Calculated properties

- Ga2BaSe4 (#66): r2SCAN+U, at the ground state's structure estimated depth of the Ce³⁺ 5d level below the conduction band edge 0.40 eV
- CdBa2Cl6 (#14): r2SCAN+rVV10 volume 28.2 Å³ per atom
- Zn2CdMgTe4 (#121), neutral vacant tellurium site: r2SCAN+rVV10 change in total cell magnetization due to one vacancy 0.00 μ_B
- (20-1) Bi3Pt2Sb surface (#4): r2SCAN+rVV10 work function 4.57 eV
- Rb3NaRu2O8 (P-3m1): r2SCAN meta-GGA volume 17.9 Å³ per atom
- (001) Nb5Ba2O9 surface (#123): the study of adsorption in HSE06 (starting from r2SCAN's structures) energy of hydrogen adsorption with the Heyd–Scuseria–Ernzerhof (HSE06) functional 0.008 eV
- (201) Sc7LuLa8O24 surface (#2): r2SCAN meta-GGA ionization energy 5.93 eV
- CdAlPSe (R3m): HSE06 hybrid DFT computed band gap Eg 2.35 eV
- La3Se4 (I-43d), (332) surface: r2SCAN meta-GGA surface energy γ 0.63 J m⁻²
- (112) tetragonal spinel Cu2GeO4 surface: r2SCAN meta-GGA H adsorption energy (r2SCAN) -1.54 eV
- ordered Ga1.5Al0.5O3 (#148): r2SCAN+rVV10 splitting between the lowest and next conduction bands at the conduction band minimum 2.85 eV, minimum splitting between the top two valence bands near the VBM 0.09 eV, smallest principal effective mass of holes 3.44 m0, mh* along the heaviest direction 6.22 m0, splitting between the spin-up and spin-down valence band maxima 0.00 eV, splitting between the top two valence bands at the VBM 0.21 eV
- BiAlB2O6 (#148): G₀W₀@r2SCAN (with r2SCAN's spin-orbit coupling added) computed Eg^dir (G0W0+SOC) 5.47 eV, computed minimum direct gap minus fundamental gap from G0W0 with spin-orbit coupling 0.19 eV
- double perovskite WZnSr2O6 (#14): r2SCAN meta-GGA elastic shear modulus 61 GPa, Young's modulus 161 GPa
- ScGa3N4 (Cm): HSE06 with spin-orbit coupling where it matters, at 300 K n-type DOS effective mass md* at the HSE06 level 0.23 m0
- BiRbSe2 (#166): r2SCAN+rVV10 bulk modulus 38 GPa
- PdMgLiSb (#216): r2SCAN meta-GGA volume 17.8 Å³ per atom